Calculated properties

crystal & symmetry & theory & theoretical energy gap [eV] \\
\hline
tetragonal Ti$_{3}$W$_{5}$ & I-4m2 & rev-vdW-DF2 & 0.00 \\
monoclinic Ba$_{2}$LaLuPd$_{4}$P$_{4}$ & C2/m & HISS & 0.00 \\